{"formula": "polar o-ZrO2 with 3.12% of the cations replaced by Sr and 1.56% of the O sites left vacant as compensation", "case": "(111) film at +2% biaxial strain, one quasi-random Zr31SrO63 cell", "xc": "r2SCAN+rVV10", "remark": "not checked against measurements", "mean static permittivity (at fixed strain)": 28.0, "static permittivity normal to the film (at fixed strain)": 27.2, "mean optical permittivity": 4.98, "static permittivity along the long axis a (at fixed strain)": 22.9, "static permittivity along b (at fixed strain)": 29.3, "static permittivity along the polar axis c (at fixed strain)": 31.7}
{"formula": "perovskite-type LaScO3", "case": "(110) film at +2% biaxial strain, space group Pnma, pseudocubic axes a ≤ b, single domain at 0 K and fixed strain", "xc": "PBEsol", "remark": "not checked against measurements", "mean static permittivity": 33.4, "static permittivity normal to the film": 32.8, "static permittivity along a": 31.4, "static permittivity along b": 31.4, "static permittivity along c": 37.5}
{"formula": "ZrO2:In,Nb (12.5 and 12.5 cat%, respectively) in the monoclinic P21/c phase", "case": "stress-free, one quasi-random Zr24In4Nb4O64 cell", "xc": "HSE06", "mean static permittivity (at fixed strain)": 20.7, "lowest principal static permittivity (at fixed strain)": 16.7, "middle principal static permittivity (at fixed strain)": 21.8, "highest principal static permittivity (at fixed strain)": 23.7}
{"formula": "monoclinic ZrO2, space group P21/c, with Ce substituted on 12.5% of the cation sublattice", "case": "clamped to the polar phase's (111) plane at +2% biaxial strain, in its own lowest orientation, one quasi-random Zr28Ce4O64 cell", "xc": "r2SCAN+rVV10", "remark": "not checked against measurements", "mean static permittivity (at fixed strain)": 23.6, "static permittivity normal to the film (at fixed strain, with its long axis at about 55° to the film's normal, its twofold axis at about 55° to the film's normal and the normal within its obtuse angle)": 24.4, "mean optical permittivity": 5.29, "lowest principal static permittivity (at fixed strain)": 21.0, "middle principal static permittivity (at fixed strain)": 24.2, "highest principal static permittivity (at fixed strain)": 25.5}